First-principles data

crystal  system  method  largest Cl-Sc-N angle [degrees]
gaseous ScCl3(NMe3)⁻  doublet, anion of: trichloro(trimethylamine)scandium  ωB97X-D3(BJ)  122